With r²SCAN, we obtain for Pd4Bi3 in I4/mmm a unscreened plasma energy of free electrons of 5.34 eV, a least unscreened plasma energy over polarisations of 4.68 eV, a lowest plasmon of 10.37 eV, a plasmonic quality −ε1/ε2 at 633 nm of 0.58, a sunlight absorbed by an opaque piece of 33 % and a daylight through a 10 nm film of 26 %.

With r²SCAN, we obtain for Ti2AlN in R-3m a mean Bader basin volume (Ti) of 10.2 Å³, a mean Bader basin volume (Al) of 21.2 Å³ and a mean Bader basin volume (N) of 11.1 Å³.

With r²SCAN, we obtain for FrReF6 in R-3m a volume of 19.8 Å³/atom.

With r2SCAN+U, we obtain for YCu3V4O12 in C2/m a resistivity times mean free path along worst axis of 282 ×10⁻¹⁶ Ω m² and a spin polarisation of current of 100 %.

With r2SCAN+U, we obtain for Na2MgMnO4 in P2/m an elastic constant (C46) of 7.3 GPa.

Calculations on Cs6AgO2 in C2/m with r2SCAN+rVV10 yield a volume of 45.6 Å³/atom.

With r2SCAN+rVV10, we obtain for Sr2CaLaTe4 in P2/m a mean Bader basin volume (Sr) of 20.4 Å³, a mean Bader basin volume (Ca) of 15.2 Å³, a mean Bader basin volume (La) of 24.6 Å³ and a mean Bader basin volume (Te) of 49.2 Å³.

With r²SCAN, we obtain for ScMg5 in Cmmm a colour CIELAB (L*) of 85, a colour CIELAB (a*) of 0.00, a colour CIELAB (b*) of 0.00 and a colour CIELAB (C*) of 0.00.

Calculations on RhGaAl2 in Cmcm with r²SCAN yield a mean Bader basin volume (Rh) of 25.8 Å³, a mean Bader basin volume (Ga) of 15.4 Å³ and a mean Bader basin volume (Al) of 9.7 Å³.

Calculations on NiPt2Se6 in C2/m with r2SCAN+rVV10 yield a resistivity times mean free path along worst axis of 255 ×10⁻¹⁶ Ω m².

With r2SCAN+rVV10, we obtain for Rb4La3NpSe8 in R-3m an other spins edge below the valence band top of 1.26 eV and an other spins edge above the conduction band bottom of 0.14 eV.

Calculations on cubic Cu3B7O13Br boracite with r²SCAN yield a net magnetic moment of 0.00 μB/atom.

Calculations on Mn7GeN2 in P4/mmm with r²SCAN yield a plasma frequency of 3.39 eV, a rms Fermi velocity of 3.40 ×10⁵ m/s, a resistivity times mean free path of 15.5 ×10⁻¹⁶ Ω m², a lowest plasma frequency of 3.29 eV, a highest plasma frequency of 3.44 eV and a resistivity times mean free path along best axis of 14.4 ×10⁻¹⁶ Ω m².

With r²SCAN, we obtain for Ba2Sr5Au4 in C2/m a states at the Fermi level of 0.55 per eV per atom.

With r²SCAN, we obtain for CoSnGe in F-43m a states at Fermi level with spin-orbit coupling of 0.48 per eV per atom.

With r²SCAN, we obtain for GdAl2Si2 in P-3m1 a permittivity at 633 nm (ε1) of 8.4 and a permittivity at 633 nm (ε2) of 18.